DFT results

[LAK on r2SCAN geometries] amorphous form of InGaZnO4, In atom (neighbours O at 2.18, 2.20, 2.22, 2.22, 2.25 and 2.32 Å; nearest metal Zn at 3.06 Å; 3.92 Å from the defect) at an O vacancy (charge +1; the missing O was bonded to 2 In and 2 Zn; nearest metals In at 2.1 Å, Zn at 2.4 Å, In at 2.4 Å, Zn at 2.8 Å and Zn at 3.8 Å) (remark: not checked against measurements; a learned potential made the glass; it may ionize in a larger cell; the isotropic part lacks core polarization; this form is never the stable one in HSE06): isotropic ¹¹⁵In hyperfine coupling = 329 MHz, principal ¹¹⁵In hyperfine value (smallest in size) = 326 MHz, principal ¹¹⁵In hyperfine value (middle in size) = 326 MHz, principal ¹¹⁵In hyperfine value (largest in size) = 336 MHz